DFT results

When the C–H activation step C5H6(a) → C5H5(a) + H(a) on molybdenum (110) is calculated with harmonic transition-state theory on rev-vdW-DF2 (remark: this method missed its lab check on barriers), the log10 of the forward rate constant in s⁻¹ (200 °C) is 12.0, the log10 of the forward rate constant in s⁻¹ (300 °C) is 12.2, the log10 of the forward rate constant in s⁻¹ (400 °C) is 12.4, the log10 of the backward rate constant in s⁻¹ (300 °C, per site at unit coverages) is 5.2 and the log10 of the reaction probability per collision from the gas (300 °C) is 0.0.

When the reaction Ru(EtCp)(dmpd)* → Ru(cyclo[C(CHCH3)CHCHCHCH])(dmpd)* + H* on Ru(0001) precovered with 7.5 NH per nm² (1.59 nm² cell, dmpd: 2,4-dimethylpentadienyl) is calculated with harmonic transition-state theory on rev-vdW-DF2 (remark: this method missed its lab check on clean surfaces' barriers; may be too fast, as any rise to the separated fragments isn't counted), the log10 of the forward rate constant in s⁻¹ (200 °C) is 4.8, the log10 of the forward rate constant in s⁻¹ (300 °C) is 6.1 and the log10 of the forward rate constant in s⁻¹ (400 °C) is 7.0.